DFT results

* La2SbSe (P4/mmm, tetragonal): r2SCAN unit-cell edge length a 4.492 angstrom, length of lattice vector c 6.343 angstrom, density ρ 6.210 g/cm³, mean distance to the closest neighbouring atom 3.171 angstrom
* TiNb2 (Cmcm, orthorhombic), (100) plane strained biaxially by +2%: r2SCAN unit-cell edge length a 3.266 angstrom, lattice parameter b 13.36 angstrom, length of lattice vector c 4.937 angstrom, density ρ 7.207 g/cm³, mean distance to the closest neighbouring atom 2.719 angstrom, shortest Ti–X distance (X in the first shell) 2.780 angstrom